[r2SCAN] HfTiB4 [P6/mmm]: ΔH_f = -1.1 eV per atom
[r²SCAN+rVV10] SnZnCuAgTe4 [I-4]: ΔH_f = -0.2 eV per atom
[r2SCAN] Co2Fe [P4/mmm]: crystal density = 8.54 g/cm^3, formation energy ΔE_cp relative to the most competing phases = 11 meV per atom, cohesive energy = 4.84 eV per atom, N(E_F) = 0.72 per eV per atom
[a photodiode's simulation (drift-diffusion, with HSE06's gap and AMSET on r²SCAN's bands)] barium tetragermanate-type BaSi4O9 [P321] (remark: for evenly absorbed light, since the calculation absorbs none): photodiode 3 dB bandwidth = 0.32 GHz, photocurrent density at saturation = 92.6 A/cm²